tetragonal WTiTaC$_3$ in I4mm by GGA-PBEsol → density of states within about 0.2 eV of the Fermi energy 0.306 states/eV per atom, Hill shear modulus 217.1 GPa, Hill Young's modulus E$_H$ 534.5 GPa, C11 627.2 GPa, C12 267.9 GPa, C13 123.5 GPa
tetragonal Cu$_2$CaSi$_2$ in I4/mmm by GGA-PBEsol → density of states within about 0.2 eV of the Fermi energy 0.300 states/eV per atom, Hill shear modulus 59.11 GPa, Hill Young's modulus E$_H$ 148.7 GPa, C11 188.4 GPa, C12 30.65 GPa, C13 75.10 GPa
tetragonal HfTiCN in P4/mmm by GGA-PBEsol → density of states within about 0.2 eV of the Fermi energy 0.283 states/eV per atom, average band velocity magnitude at E$_F$ 6.897 10⁵ m/s, Hill shear modulus 202.5 GPa, Hill Young's modulus E$_H$ 488.3 GPa, C11 558.9 GPa, C12 188.4 GPa
rhombohedral TaZrSi$_2$ in R$\bar{3}$m by GGA-PBE → density of states within about 0.2 eV of the Fermi energy 0.579 states/eV per atom, average band velocity magnitude at E$_F$ 4.333 10⁵ m/s
AgCuGa in P3m1 by optB88-vdW → density of states within about 0.2 eV of the Fermi energy 0.316 states/eV per atom, average band velocity magnitude at E$_F$ 9.777 10⁵ m/s
tetragonal ZrFe$_2$Si$_2$ in I4/mmm by DFT-LDA → density of states within about 0.2 eV of the Fermi energy 0.772 states/eV per atom
HfRuPtSi2 in I-4m2 by r2SCAN meta-GGA → density of states within about 0.2 eV of the Fermi energy 0.329 states/eV per atom
maldonite (BiAu$_2$) by GGA-PBEsol → density of states within about 0.2 eV of the Fermi energy 0.227 states/eV per atom, Hill shear modulus 28.68 GPa, Hill Young's modulus E$_H$ 79.86 GPa, C11 154.5 GPa, C12 107.7 GPa, C44 32.86 GPa
Nb in Im-3m, at 6 GPa by GGA-PBE → density of states within about 0.2 eV of the Fermi energy 1.498 states/eV per atom, average band velocity magnitude at E$_F$ 5.682 10⁵ m/s
tetragonal Pd$_2$Zr in I4/mmm by DFT-LDA → density of states within about 0.2 eV of the Fermi energy 0.604 states/eV per atom, average band velocity magnitude at E$_F$ 4.182 10⁵ m/s
tetragonal Pt$_2$Si in I4/mmm, uniaxial strain ε = +2.25% along [100] by GGA-PBEsol → density of states within about 0.2 eV of the Fermi energy 0.264 states/eV per atom, average band velocity magnitude at E$_F$ 9.860 10⁵ m/s, ħω_p (directional average) 7.116 eV, bulk resistivity × MFP, directional mean 10.86 10⁻¹⁶ Ω m², strain energy E$_s$ 4.102 meV/atom, tension-positive uniaxial stress 3.602 GPa
B2 IrAl in Pm-3m, at 8 GPa by GGA-PBEsol (remark: doubtful) → density of states within about 0.2 eV of the Fermi energy 0.213 states/eV per atom